Simulation summary

CaAg₂Te₂ [P3̄m1, trigonal]
functional: r²SCAN+rVV10 and r²SCAN
centre of the most intense infrared absorption band: 159 cm⁻¹
integrated IR intensity (strongest peak): 488 km/mol
total infrared absorption intensity: 865 km/mol
maximum polar LO phonon wavenumber: 211 cm⁻¹

HfTeO₅ [C2/c, monoclinic]
functional: r²SCAN
centre of the most intense infrared absorption band: 769 cm⁻¹
integrated IR intensity (strongest peak): 2202 km/mol
total infrared absorption intensity: 7493 km/mol
maximum polar LO phonon wavenumber: 972 cm⁻¹

SrBiCuS₃ [P2₁/m, monoclinic]
functional: r²SCAN
centre of the most intense infrared absorption band: 144 cm⁻¹
integrated IR intensity (strongest peak): 1000 km/mol
total infrared absorption intensity: 2984 km/mol
maximum polar LO phonon wavenumber: 286 cm⁻¹

NiP₂TeO₈ [P1̄, triclinic]
functional: r²SCAN+U and HSE06
centre of the most intense infrared absorption band: 1074 cm⁻¹
integrated IR intensity (strongest peak): 1010 km/mol
total infrared absorption intensity: 9941 km/mol
maximum polar LO phonon wavenumber: 1275 cm⁻¹

Ag2CuZnF6 [P21/c]
functional: r²SCAN and HSE06
centre of the most intense infrared absorption band: 464 cm⁻¹
integrated IR intensity (strongest peak): 296 km/mol
total infrared absorption intensity: 2042 km/mol
maximum polar LO phonon wavenumber: 531 cm⁻¹

indium niobate [C2/m, monoclinic]
functional: r²SCAN
centre of the most intense infrared absorption band: 467 cm⁻¹
integrated IR intensity (strongest peak): 2050 km/mol
total infrared absorption intensity: 7570 km/mol
maximum polar LO phonon wavenumber: 990 cm⁻¹

1T-Li₂MnO₂
functional: r²SCAN+U and HSE06
centre of the most intense infrared absorption band: 475 cm⁻¹
integrated IR intensity (strongest peak): 1253 km/mol
total infrared absorption intensity: 2664 km/mol
maximum polar LO phonon wavenumber: 689 cm⁻¹

Cu6TaVSe8 [P-4m2]
functional: r²SCAN
centre of the most intense infrared absorption band: 279 cm⁻¹
integrated IR intensity (strongest peak): 132 km/mol
total infrared absorption intensity: 408 km/mol
maximum polar LO phonon wavenumber: 354 cm⁻¹

La₂ZnSe₄ [Fd3̄m, cubic]
functional: r²SCAN+rVV10 and r²SCAN
centre of the most intense infrared absorption band: 118 cm⁻¹
integrated IR intensity (strongest peak): 1036 km/mol
total infrared absorption intensity: 2153 km/mol
maximum polar LO phonon wavenumber: 215 cm⁻¹

Ba₃Pt₂ZrO₉ [P6₃/mmc, hexagonal]
functional: r²SCAN
centre of the most intense infrared absorption band: 671 cm⁻¹
integrated IR intensity (strongest peak): 2891 km/mol
total infrared absorption intensity: 13767 km/mol
maximum polar LO phonon wavenumber: 763 cm⁻¹

Ni3Sb4O6F6 [I-43m]
functional: r²SCAN+U and HSE06
centre of the most intense infrared absorption band: 721 cm⁻¹
integrated IR intensity (strongest peak): 3484 km/mol
total infrared absorption intensity: 8734 km/mol
maximum polar LO phonon wavenumber: 775 cm⁻¹

Ba3MgTa2O9 [P-3m1]
functional: r²SCAN
centre of the most intense infrared absorption band: 212 cm⁻¹
integrated IR intensity (strongest peak): 6434 km/mol
total infrared absorption intensity: 15901 km/mol
maximum polar LO phonon wavenumber: 813 cm⁻¹